4H-SiC in P6_3mc, no. 186, Al atom occupying a C lattice site (Al_C), 4H polytype, hexagonal (h) C site, charge +3, 2 unpaired electrons, Al relaxed off the site, like an interstitial beside a vacancy / DFT (r2SCAN) / off-centre shift of aluminum relative to the lattice site: 1.47 angstrom